compound & space group & case & functional & remark & result \\
\hline
SrNbO3 & I4/mcm & - & PBEsol+DMFT & - & largest persistent d-electron local moment in the paramagnet 0.163 Bohr magnetons; largest instantaneous d-shell magnetic moment 1.494 Bohr magnetons; effective mass enhancement 1.227 \\
tetragonal AgCuAl₂Te₄ & I4̄, tetragonal & biaxially strained by +3% in the (100) plane & GGA-PBEsol & doubtful & direction-averaged optical dielectric constant 10.01; static refractive index n(0) averaged over directions 3.163 \\
cubic Ti₃Cu & Pm3̄n, cubic & - & vdW-DF-cx & doubtful: the average over energy may be far from the value at the Fermi level itself, and can even change the other way & near-Fermi-level density of states (DOS, window half-width ≈ 0.2 eV) 1.258 states/eV per atom \\
monoclinic K₂Tl₃InBr₆ & C2, monoclinic & - & r²SCAN & - & lowest Γ-point phonon frequency excluding acoustic modes (imaginary reported as negative) 15.98 1/cm; direction-averaged optical dielectric constant 3.883; static refractive index n(0) averaged over directions 1.971 \\
tetragonal HfZn₂Sb & I4̄m2, tetragonal & - & M06-SX & - & computed band-gap energy 0.00 eV \\
monoclinic HgAs₂S₄ & C2/m, monoclinic & - & GGA-PBEsol & - & volume per atom 21.8 Å³ per atom \\
CuSi2 & Fm-3m & - & MACE-MPA-0 (machine-learned potential) & without LO-TO splitting & highest-frequency Γ mode without LO–TO splitting 191 1/cm \\
tetragonal Mg₅Pd & P4/mmm, tetragonal & - & HSE06 & - & lowest Γ-point phonon frequency excluding acoustic modes (imaginary reported as negative) 80.26 1/cm \\
trigonal Sr₂CaTe₃ & P3̄m1, trigonal & - & HSE06 & - & computed band-gap energy 2.42 eV \\
Ta2NbSi & Ama2 & - & r²SCAN & - & density ρ 12.10 g/cm3; avg. NN distance rNN 2.606 Å; lattice parameter along the a axis 5.144 Å; b lattice parameter 7.179 Å; c-axis length 7.180 Å; mean bond length at the Nb site for 14-fold coordination 2.967 Å \\
Zr2Zn2GaGe & P-6m2 & - & HSE06 & without LO-TO splitting & highest-frequency Γ mode without LO–TO splitting 251 1/cm \\
Pd3CuAg2 & P-3m1 & - & HISS & - & volume per atom 15.5 Å³ per atom \\